[RPBE//r²SCAN+rVV10] Mo(110), with half a layer of O in threefold hollows (2×1), reaction Ru(EtCp)2 → C14H17Ru* + H* (by C-H scission, with the H going to the surface's O; Ru(EtCp)2 = bis(ethylcyclopentadienyl)ruthenium), 1.12 nm² cell (remark: r2SCAN+rVV10 missed its lab check on barriers; crowded by its periodic images): activation energy from the adsorbed state = 0.95 eV, TS energy relative to separated reactants = 1.48 eV
[HSE06-D3(BJ)//r²SCAN+rVV10] hydroxylated (0001) surface of hexagonal La2O3 with 10.0 OH groups per nm², reaction [C6H5N]H* + Hf(NMe2)4 → [C6H5N]Hf(NMe2)3* + HNMe2 (Hf(NMe2)4 = tetrakis(dimethylamido)hafnium) at a full inhibitor layer of aniline (bound by aniline + OH* → C6H6N* + H2O; 3.3 per nm²), 1.20 nm² periodic slab model (remark: not checked against measurements; other bonds change too; the slab has a lower form; the surface has many forms, and lower ones may exist): ΔE, separated reactants → adsorbed products = 0.93 eV, overall energy change of reaction from isolated reactants to isolated products = 0.56 eV